Task: estimate the DFT-r2SCAN result for Ta in an interstitial position in baddeleyite-type HfO2 (net magnetization 1 μB (q = +4), 0 μB (q = +3)) (remark: the spin is unsure; such values missed their lab check).
Answer: emission width at 0 K (electron capture at charge +4) 0.45 eV